{"compound": "Rb2FeSbF6", "space_group": "I4/mmm", "method": "r2SCAN+U", "ab-plane effective electron mass [mₑ]": 21, "electron effective mass me* along the c direction [mₑ]": 16}
{"compound": "(C8H14N2)Cl2", "space_group": "P-1", "method": "r2SCAN+rVV10", "electron effective mass along a direction 3° from [100] [mₑ]": 1.1, "electron effective mass along a direction 11° from [111] [mₑ]": 9.1, "electron effective mass along a direction 25° from [01−1] [mₑ]": 25}
{"compound": "C10H18Cu3N4O16P4", "space_group": "P-1", "method": "r2SCAN+rVV10", "effective mass of electrons along the crystallographic b axis [mₑ]": 4.5}
{"compound": "Rb4Pr3BiS8", "space_group": "R-3m", "method": "r2SCAN+rVV10", "ab-plane effective electron mass [mₑ]": 0.65, "electron effective mass me* along the c direction [mₑ]": 0.77}